## Ga₆AlAs₆Sb (space group P1), neutral Al on the Ga site (site 1 of 6), calculated in a cell of 28 atoms
DFT-PBEsol results
avg. 1NN radial relaxation around the defect (+ outward, − inward): -0.002 Å
largest host-atom relaxation distance: 0.007 Å

## ordered WS₁.₇₅Se₀.₂₅ (space group P3m1), neutral W vacancy defect (site 4 of 4), calculated in a cell of 48 atoms
PBE+D3(BJ) results
avg. 1NN radial relaxation around the defect (+ outward, − inward): 0.002 Å
largest host-atom relaxation distance: 0.079 Å